Computed values

crystal & case & theory & remark & result \\
\hline
amorphous GaZnO_x (Ga/Zn = 5/1) & Ga atom (with a share of the trapped electrons; neighbours O at 1.86, 1.89 and 1.96 Å; nearest metal Ga at 2.49 Å; 1.52 Å from the defect) at an O vacancy (charge 0; the missing O was bonded to 3 Ga; nearest metals Ga at 1.5 Å, Ga at 1.7 Å, Ga at 2.4 Å, Ga at 3.1 Å and Ga at 3.4 Å) & LAK on r2SCAN geometries & such values missed their lab check; a learned potential made the glass & C_Q (e²qQ/h) of ⁷¹Ga 11.9 MHz; EFG asymmetry parameter η 0.41 \\
amorphous InGaO_x (In/Ga = 1/5) & Ga atom (with a share of the trapped electrons; neighbours O at 1.89, 1.94 and 1.95 Å; nearest metal In at 2.62 Å; 2.57 Å from the defect) at interstitial H (charge -1; as a hydroxyl; nearest metals In at 2.5 Å, Ga at 2.6 Å, Ga at 2.6 Å, In at 3.0 Å and Ga at 3.2 Å) & HSE06 on r2SCAN geometries & such values missed their lab check; a learned potential made the glass; metals trap two of the electrons, and in HSE06 such forms are almost never as stable as charge +1 & C_Q (e²qQ/h) of ⁷¹Ga -17.8 MHz; EFG asymmetry parameter η 0.51 \\
amorphous InGaZnO_x (In/Ga/Zn molar ratio 1/4/1) & Ga atom (bonded to 4 O at 1.82 to 1.91 Å), undefected host, quenched structure no. 8 & HSE06 on r2SCAN geometries & such values missed their lab check; a learned potential made the glass & C_Q (e²qQ/h) of ⁷¹Ga 16.0 MHz \\
amorphous InGaO_x (In/Ga = 1/2) & Ga atom (bonded to 5 O; 3.29 Å from the defect) at interstitial H (charge +1; as a hydroxyl; nearest metals Ga at 2.5 Å, In at 2.6 Å, Ga at 2.6 Å, In at 2.7 Å and In at 2.9 Å) & HSE06 on r2SCAN geometries & such values missed their lab check; a learned potential made the glass & C_Q (e²qQ/h) of ⁷¹Ga -14.4 MHz \\
amorphous GaZnO_x (Ga/Zn = 2/1) & Ga atom (bonded to 4 O; 3.03 Å from the defect) at interstitial H (charge +1; as a hydroxyl; nearest metals Ga at 2.4 Å, Zn at 2.5 Å, Ga at 2.6 Å, Ga at 3.0 Å and Ga at 3.1 Å) & LAK on r2SCAN geometries & such values missed their lab check; a learned potential made the glass; the sign means little, as η is near 1 & C_Q (e²qQ/h) of ⁷¹Ga 12.6 MHz \\
amorphous InGaZnO4 (cooled at 3 K/ps) & Ga atom (bonded to 4 O; 3.95 Å from the defect) at an O vacancy holding one H (charge +1; as H on metal; the missing O was bonded to 1 In, 1 Ga and 1 Zn; nearest metals Zn at 1.8 Å, In at 2.0 Å, Ga at 2.5 Å, Ga at 3.3 Å and In at 3.7 Å) & LAK on r2SCAN geometries & such values missed their lab check; a learned potential made the glass & C_Q (e²qQ/h) of ⁷¹Ga -21.0 MHz \\
Ga2O3 in the amorphous state & Ga atom (bonded to 4 O at 1.80 to 1.86 Å), undefected host, quenched structure no. 7 & HSE06 on r2SCAN geometries & such values missed their lab check; a learned potential made the glass & C_Q (e²qQ/h) of ⁷¹Ga -18.3 MHz \\
amorphous InGaO_x (In/Ga = 2/1) & Ga atom (bonded to 5 O; 3.32 Å from the defect) at an O vacancy (charge 0; the missing O was bonded to 2 In and 1 Ga; nearest metals Ga at 1.5 Å, In at 1.9 Å, In at 2.4 Å, In at 3.2 Å and Ga at 3.3 Å) & r2SCAN & such values missed their lab check; a learned potential made the glass & C_Q (e²qQ/h) of ⁷¹Ga 6.5 MHz; EFG asymmetry parameter η 0.57 \\